At the r2SCAN level, Mn at the coincidence interface of Cu(111) with Mo(110) (one solute atom per 1.11 nm², matched at 10:8 surface cells, rotated by 5.3°, Mo strained by 0.3% and -1.7%) (remark: not checked against measurements; an idealized interface, with no sites tried inside the Mo; the conductor would break within itself first) shows a free-surface segregation energy from a substitutional site in bulk Cu (negative if bound) (solute on the Cu fracture surface) of -0.13 eV. At the PBEsol on HSE06 geometries level, Co replacing Hf in HfO4Si (I4_1/amd) (charge -3, spin 1, about C2v symmetry, nucleus: O with 1 Si at 1.60 Å, 1 Hf at 2.00 Å and 1 Co at 2.25 Å, 2.25 Å from the atom with the most spin, mean of 2 alike) shows an isotropic ¹⁷O hyperfine coupling a of -10.2 MHz, an axial ¹⁷O hyperfine coupling b (A∥ = a + 2b) of -2.64 MHz, a quadrupole coupling eQVzz/h of ¹⁷O of -3.04 MHz and a net spin on the atom (in its Voronoi cell) of 0.018 electrons. At the r²SCAN with semicore states level, an O atom (bonded to 1 In and 3 Zn at 1.96 to 2.09 Å) in amorphous In-Ga-Zn oxide (In:Ga:Zn = 1:1:4) (defect-free, quenched sample 6) (remark: such values missed their lab check; a learned potential made the glass) shows a quadrupole coupling C_Q of ¹⁷O of -2.84 MHz. At the rev-vdW-DF2 level, the reaction Ru(CO)5(g) + 2 Al(C2H5)3(g) → RuAl2(s) + 6 C2H4(g) + 5 CO(g) + 3 H2(g) (remark: this method missed its lab check, putting depositions too far uphill) shows an electronic reaction energy of 6.68 eV, a reaction free energy with each gas at 1 bar (200 °C) of -1.25 eV, a reaction free energy with each gas at 1 bar (300 °C) of -2.68 eV and a reaction free energy with each gas at 1 bar (400 °C) of -4.08 eV. According to HSE06, a H interstitial paired with Al replacing Hf in o-HfO2 (Pca2_1) (charge -1, spin 1/2, about C1 symmetry, nucleus: Hf with 7 O at 2.04 to 2.26 Å, 3.22 Å from the atom with the most spin) (remark: this charge is never the stable one; the electron may be partly the host's own) has a net spin on the atom (in its Voronoi cell) of 0.218 electrons, a net s spin on the atom (in its PAW sphere) of 0.001 electrons, a net p spin on the atom (in its PAW sphere) of 0.004 electrons and a net d spin on the atom (in its PAW sphere) of 0.171 electrons. At the r2SCAN level, substitutional phosphorus on an tantalum site in a-Ta4N (mean over sites) (remark: a learned potential made the glass) shows a Bader charge of P of -1.48 e, a Bader volume of P of 19.2 Å³, a magnetic moment of P of 0 μB and a distance from P to its nearest atom of 2.48 Å. At the HSE06-D3(BJ) level, the band of the Si-O stretch of OH bonded to Hf and Si (one mode per cell) at the reacting site after the step (O)2HfCl2* + H2O → (O)2HfCl(OH)* + HCl (earlier: HfCl4 binds at O-H and loses Cl as HCl, then the grafted group loses Cl as HCl to another O-H) on amorphous SiO2 with 4.1 OH per nm² (1.5 nm² cell) (remark: not checked against measurements; one small patch, and a learned potential made the glass; the product may have lower forms) shows an infrared intensity (per cell, field normal to the surface) of 34 km/mol. At the PBEsol level, the band of the twist of CH2 bonded to C and Ir (mixed with the bend of CH bonded to two C, Ir and Pt; one mode per cell) at the reacting site after the step Pt(MeCp)Me3 → C9H15Pt* + H* (Pt(MeCp)Me3 dissociates at a C-H bond of the ring's methyl) on clean (111) surface of iridium (1.0 nm² cell) (remark: not checked against measurements; the product may have lower forms) shows an infrared intensity (per cell, field normal to the surface) of 0.0 km/mol. At the r²SCAN ΔSCF on HSE06 geometries level, an O atom (bonded to 2 Si at 1.62 to 1.64 Å with an angle of 131°; 2.5 Å from the defect's centre; 2.9 Å into the amorphous SiO2 from the interface) at an O vacancy (charge 0; 2.7 Å into the amorphous SiO2 from the interface) in a stack of SiO2/Si(001) interface at a compressive biaxial strain of 1.5% (remark: atoms' shifts narrowly missed their lab check; one small model of the interface) shows a core-level O 1s binding-energy shift (relative to the mean line inside the amorphous SiO2 without the defect) of -0.53 eV. At the rev-vdW-DF2 level, adsorbed atomic I on Si-terminated Mo5Si3(110) (remark: this method missed its lab check on binding energies) shows a harmonic free energy of adsorption at 10 Pa (200 °C) of -2.09 eV, a harmonic free energy of adsorption at 10 Pa (300 °C) of -1.88 eV and a harmonic free energy of adsorption at 10 Pa (400 °C) of -1.68 eV. According to HSE06, Mg on S's site in free-standing monolayer 2H-MoS2 (remark: such values missed their lab check) has a transition level above valence band (0/-1) of 1.95 eV, a transition level below conduction band (0/-1) of 0.27 eV and a transition level relative to the vacuum level (0/-1) of -4.43 eV. At the r²SCAN+rVV10 level, a single Pd adatom on Mo(100) (remark: this method missed its lab check on barriers; the slab's magnetism may be an artefact) shows a hopping diffusion barrier in the easiest direction of 0.704 eV. According to LAK ΔSCF on r²SCAN geometries, an In atom (neighbours O at 1.99, 2.04, 2.08 and 2.14 Å; nearest metal Ga at 3.19 Å; 2.4 Å from the defect) at an O vacancy (charge +2; the missing O was bonded to 2 In and 1 Ga; nearest metals Ga at 2.1 Å, In at 2.3 Å, In at 2.4 Å, In at 3.4 Å and In at 3.6 Å) in amorphous In-Ga-O with In:Ga = 2:1 (remark: not checked against measurements; a learned potential made the glass; without the cell's charged background, about 0.2 eV higher per unit of positive charge) has a core-level In 3d binding-energy shift (relative to its element's mean in the defect-free film) of 0.16 eV. At the binary-encounter-Bethe (BEB) theory on G0W0 levels//ωB97X-D3(BJ) level, gaseous Sb(iPr)Cl2 (name: dichloro(isopropyl)antimony) (remark: not checked against measurements) shows an electron energy at the peak of the ionization cross section of 66 eV. At the r2SCAN level, Si3Ge (P-4m2) with Sn on 1.04% of the Si sites (3.8×10²⁰ cm⁻³) (ordered alloy, periodic array of neutral dopants, site beside 2 Si and 2 Ge, at the undoped r2SCAN lattice, site symmetry mm2, no spin-orbit coupling) (remark: not checked against measurements; another form is close in energy, and other methods may prefer it) shows a dopant scattering potential for electrons (rms matrix element times cell volume, between states 0.57 Å⁻¹ apart and 0.21 eV from the band edge) of 19 eV Å³. According to r2SCAN, substitutional Cl on a Si site at the C54 TiSi2(001)/bcc Ta(110) coincidence interface (one solute atom per 1.18 nm², matched at 6:15 surface cells, rotated by 10.7°, Ta strained by 1.6% and 0.2%, with a the shortest axis and c the longest) (remark: not checked against measurements; an idealized interface, with no sites tried inside the Ta; the conductor would break within itself first) has a free-surface segregation energy from a substitutional site in bulk TiSi2 (negative if bound) (solute on the TiSi2 fracture surface) of -3.50 eV. According to r2SCAN, Zn replacing Ga paired with S replacing As in CuAu-I ordered In0.5Ga0.5As (In and Ga in alternate (001) planes (the real alloy is mostly random), charge 0, atom: Zn with 3 As at 2.45 to 2.46 Å and 1 S at 2.58 Å, part of the defect) has a Bader charge of Zn (ground state) of 0.65 e. At the r²SCAN ΔSCF on r²SCAN+rVV10 geometries level, a C atom (bonded to O and Mo, and to N of the surface; C-O 1.33 Å, C-Mo 2.22 Å, C-surface N 1.35 Å) of intact adsorbed Mo(CO)6 on bare AlN (10-10) substrate (coverage 1.08 per nm²) (remark: not checked against measurements; a bond of the surface opens) shows an initial-state part of the C 1s shift (relative to C bonded to O and Mo in gaseous hexacarbonylmolybdenum) of -0.75 eV. According to HSE06 on r²SCAN+rVV10 geometries, a vacancy of O at the 180° domain wall on (010) in polar orthorhombic (Pca21) ZrO2 (with the tetragonal pattern kept and the polar layers in register, charge 0, defect at (0.25, 0.25, 0.25) of the non-polar parent's cell, 4-fold O site, one defect per 54 Å² of wall, wall moving with oxygen staying in its cation tetrahedron) (remark: not checked against measurements) has a barrier for the wall to step through the defect (easier direction) of 0.147 eV, a barrier for the wall to step through the defect (harder direction) of 0.147 eV, a highest overall climb for the wall to pass the defect (easier direction) of 0.179 eV, a highest overall climb for the wall to pass the defect (harder direction) of 0.182 eV and a barrier for the same area of wall without the defect of 0.041 eV. According to r²SCAN+rVV10 on rescaled rev-vdW-DF2 geometries, a single H-for-Al substitution in the surface plane of RhAl(110) with mixed Al/Rh termination (H sits at the side of the vacancy, whose formation is included) (remark: the same calculation in rev-vdW-DF2 missed its lab check on pure metals) has a substitution energy (H taken from gaseous ½ H2, Al returned to solid Al) of 2.55 eV and a segregation energy (from the like site 4.3 Å deep, negative if this site is favored) of -0.44 eV. According to rev-vdW-DF2, HCO adsorbed on a Ru(0001) slab already carrying 1.3 chd per nm² (1.59 nm² cell, chd: 1,3-cyclohexadiene) (remark: an adsorbed state may be short-lived; the search may have missed a lower arrangement of the layer) has a net Bader charge on the adsorbate of -0.51 e, a work function change on adsorption of -0.02 eV and a highest harmonic wavenumber of the adsorbate of 2812 cm-1. According to r2SCAN, Si at the Σ = 19 (331)[1-10] symmetric tilt boundary in face-centered cubic Al (1.15 solute atoms per nm²) (remark: this method missed its lab check) has a segregation energy from its most stable site in bulk Al (negative if bound) (most stable site) of -0.34 eV. At the HSE06-D3(BJ)//r²SCAN+rVV10 with a CCSD(T) cluster correction level, the etch step (*Si)3Si(OH) + H2O(g) + NH3(g) → (*Si)2Si(OH)2 + *SiH + NH3(g) (H2O breaking the Si-Si back bond, with NH3 as the proton's relay) on H-covered Si(111) with one adatom bound to each topmost Si (1.15 nm² cell) (remark: not checked against measurements) shows a co-adsorption energy of both molecules before reaction (negative if bound) of -0.87 eV, a reaction energy (from the separated reactants to the separated products) of -0.13 eV, a reaction energy (from the separated reactants to the adsorbed products, before desorption) of -0.28 eV and a desorption energy of the gaseous product of 0.16 eV. According to ωB97X-D3(BJ), the gas-phase abstraction Cu(Me-amd) + CH3 → Cu(CH3NC(CH2)NCH3) + CH4 (Me-amd: N,N'-dimethylacetamidinate) has an activation entropy at 298 K and 1 bar (from separated reactants, doublet path) of -133.8 J/(mol K) and a zero-point contribution to the activation enthalpy (from separated reactants, doublet path) of -2.4 kJ/mol.